First-principles data

PBEsol+DMFT predicts that Ga2Au4FeMn (P4/mmm) has a largest long-lived d-shell local moment in the paramagnetic state of 3.726 μ_B and a largest instantaneous d-shell magnetic moment of 3.832 μ_B. r2SCAN+D4 gives KrF2 (Fm-3m) (at p = 4 GPa) (remark: doubtful: a missing or small moment may come from starting with too little spin, or none) a DOS near EF (about ±0.2 eV) of 2.717 states/eV per atom, a mean carrier speed at the Fermi energy of 1.102 10⁵ m/s and an enthalpy relative to the I4/mmm phase of 856.8 meV/atom. r2SCAN gives CdMgSe2 (P-4m2) an average volume per atom of 27.5 Å3/atom. r2SCAN predicts that TaAs (Fm-3m) has a DOS near EF (about ±0.2 eV) of 0.757 states/eV per atom, a mean carrier speed at the Fermi energy of 6.493 10⁵ m/s, a G_Hill of 55.92 GPa, a Young's modulus (Voigt–Reuss–Hill average) of 150.9 GPa, an elastic stiffness c11 of 386.7 GPa and an elastic stiffness c12 of 57.19 GPa. LDA predicts that Al5GaInN7 (R3m) has an effective mass of electrons of 0.34 mₑ. r2SCAN gives Nb2La2SrO9 (I4/mmm) an average volume per atom of 14.0 Å3/atom. PBE0 predicts that SeO2 (P4_2/mbc) has a calculated energy gap of 5.76 eV. rVV10 gives Ti4ZrSe10 (P-3m1) (at p = 3 GPa) a DOS near EF (about ±0.4 eV) of 0.386 states/eV per atom. PET-OMat-S+D3(BJ) (machine-learned potential) gives Hf2SSe3 (P3m1) (under biaxial strain of -2% in the (0001) plane) an E_strained − E_unstrained of 8.335 meV/atom and a ⟨σ∥⟩ (tension positive) of -2.850 GPa. LDA predicts that RuCu2Pt2Pd4 (Imm2) (remark: doubtful: the smearing may have much effect on the result) has a magnetic moment of 0.15 μB/atom. PBEsol predicts that Cu6Ba3SiGe2 (C2/m) (C2/m-ordered, unlike-pair fraction 56%) has an average volume per atom of 21.1 Å3/atom. PBEsol gives LiRb2AsF6 (Fm-3m) (uniaxial [001] strain of -2.4%) an average volume per atom of 14.5 Å3/atom. r2SCAN predicts that CrP2 (P-6m2) has a G_Hill of 81.39 GPa, a Young's modulus (Voigt–Reuss–Hill average) of 206.2 GPa, an elastic stiffness c11 of 189.0 GPa, an elastic stiffness c12 of 94.36 GPa and an elastic stiffness c13 of 90.48 GPa. PBEsol+D3(BJ) gives B2PSb (I-42d) a formation energy of -0.01 eV/atom. r2SCAN predicts that ZrSi3C2Ge2 (P-4m2) has an average volume per atom of 15.3 Å3/atom. vdW-DF-cx gives Cd3N2 (R-3c) a formation energy of 0.27 eV/atom. As measured, Cd3N2 (Sc2O3 type, Ia-3) has a formation enthalpy of 38.6 kcal/mol (298 K). PBEsol predicts that CdZn4O5 (I4/mmm) has a minimum optical phonon frequency ω_min at the Γ point (imaginary modes negative) of 71.35 1/cm. HLE17 predicts that RbGaP (C2/m) has a calculated energy gap of 0.92 eV. r2SCAN predicts that CdAu2SiS3Se (Cm) (remark: doubtful: two programs disagree under PBEsol) has an imaginary refractive index (589 nm) of 0.189. r2SCAN gives Li4Zn3 (P6/mmm) a ρ_calc of 3.389 g/cm3, an average nearest-neighbour interatomic distance of 2.581 Å, a unit-cell edge length a of 5.076 Å, a unit-cell edge length c of 4.918 Å and a d_min(Zn–any atom) of 2.538 Å. PET-MAD-S 1.6+D3(BJ) (machine-learned potential) predicts that HgCaBaP2 (P1) (P1-ordered, unlike-pair fraction 64%) has a formation energy of -0.98 eV/atom. PET-MAD-S 1.6 (machine-learned potential) predicts that Ru8Mo (I4/mmm) has an average volume per atom of 13.8 Å3/atom. r2SCAN predicts that Pb3Sn2Si3 (Amm2) (under biaxial strain of +1.5% in the (001) plane) has a longest Pb bond length in the first coordination shell of 2.908 Å and a strain component in the direction normal to (001) of -1.478 %. PBEsol+SOC predicts that PtUSb (P6_3/mmc) has a magnetic moment of 0.63 μB/atom. PET-OMat-S (machine-learned potential) gives ZnPb4S4Se (P1) a B0 of 31 GPa. SevenNet-l3i5 (machine-learned potential) gives Cd3Zn2Te5 (R3m) (remark: without LO-TO splitting) a highest-frequency Γ mode without LO–TO splitting of 169 1/cm. PBEsol gives Al2Ga3Ti3 (Pmmm) a B0 of 118 GPa. HSE06 gives wurtzstannite SnZnCu2S4 (at p = 12 GPa) a lowest photon energy hν with α ≥ 10 μm⁻¹ of 3.444 eV, a spectral reflectance at 589 nm of 21.60 %, a refractive index at 589 nm of 2.730, an imaginary refractive index (589 nm) of 0.131, a refractive index at 193 nm of 2.662 and an imaginary refractive index (193 nm) of 1.382. Measurements on SnZnCu2S4 (I-4) at ambient pressure find a refractive index of 1.912 (at 193.7 nm, 300 K, spectroscopic ellipsometry). PBEsol predicts that Al2Ga5As3Sb4 (R3m) has an average volume per atom of 26.2 Å3/atom. MGGAC gives Mg4AlGaO7 (P63/mmc) an effective mass of electrons of 0.43 mₑ. PBEsol predicts that Sn3ZnN2 (P63/mmc) has a formation energy of 0.32 eV/atom. PBEsol predicts that Zn4Ag3CuLi (Imm2) (under biaxial strain of +1.5% in the (010) plane) has an average volume per atom of 14.6 Å3/atom.